Calculated properties

Ti3SSe3Te2 in P3m1
functional: r2SCAN+D3(BJ)
volume per atom: 23 Å^3/atom

barium molybdate (BaMoO4) in Cmcm
functional: DFT-r2SCAN
remark: doubtful
hole eff. mass (directional harmonic avg.): 5.713 m_0

Hf2SnPtSe8 in P2/m, -1.2% uniaxial strain along [100]
functional: r2SCAN+rVV10
volume per atom: 25 Å^3/atom

Zr3AgZn2 intermetallic in P4/mmm, -1.6% equibiaxial strain in (001)
functional: PET-MAD-S 1.6 (machine-learned potential)
remark: without LO-TO splitting
ω_max(Γ): 190 cm-1

Hf3Pt2 intermetallic in P-3m1
functional: rSCAN
volume per atom: 21 Å^3/atom

vanadium tantalum niobium carbide V2TaNbC4 in Pmm2
functional: DFT-PBEsol
DOS near EF (about ±0.2 eV): 0.460 states/eV per atom
Hill shear modulus: 217.8 GPa
polycrystalline Young's modulus (Hill): 532.9 GPa
ν_VRH: 0.224
longitudinal wave velocity of the polycrystalline aggregate: 8.313 km s⁻¹
transverse wave speed cT in a polycrystalline solid: 4.961 km s⁻¹

Sr2CoRuFe2Si4 in C222
functional: MACE-MPA-0 (machine-learned potential)
Hill shear modulus: 57.40 GPa
polycrystalline Young's modulus (Hill): 137.2 GPa
ν_VRH: 0.196
longitudinal wave velocity of the polycrystalline aggregate: 5.324 km s⁻¹
transverse wave speed cT in a polycrystalline solid: 3.276 km s⁻¹
Debye temperature ΘD from the average sound velocity: 415.6 K

K2TlPO4 in I-42m
functional: AM05
remark: doubtful
hole eff. mass (directional harmonic avg.): 4.657 m_0

MgCdPt2In2 intermetallic in P-4m2, +1% equibiaxial strain in (001)
functional: r2SCAN+SOC
computed E_gap: 0.0 eV

K2HSI in P21/m
functional: r2SCANh
computed minimum vertical band gap: 4.719 eV

NbAu2 intermetallic in I4/mmm
functional: MACE-MPA-0 (machine-learned potential)
second-order elastic constant C44: 69.10 GPa
ν_VRH: 0.376
longitudinal wave velocity of the polycrystalline aggregate: 3.811 km s⁻¹
transverse wave speed cT in a polycrystalline solid: 1.697 km s⁻¹
Debye temperature ΘD from the average sound velocity: 218.5 K

Ga2AlB2Sb5 in Cm
functional: DFT-PBEsol
compression modulus: 65 GPa

Mg4RhNi in I422
functional: AM05
remark: doubtful: it includes the strain energy of another functional's geometry
E_f: -0.2 eV per atom

strontium orthosilicate (Sr2SiO4) in P21/m
functional: DFT-r2SCAN
E_f: -3.2 eV per atom
measured: Sr2SiO4 (phase not stated): formation enthalpy -549.99 kcal/mol, or -3.4071 eV/atom (298 K)

zirconium nitride Zr3N2 in R-3m, [1-100] axis strained uniaxially by +2.4%
functional: HSEsol
computed E_gap: 0.0 eV

CrCu3 intermetallic in Pm-3m
functional: DFT-PBEsol
remark: not the ground state
lowest optical phonon frequency at Γ (imaginary shown as negative): 172.2 cm-1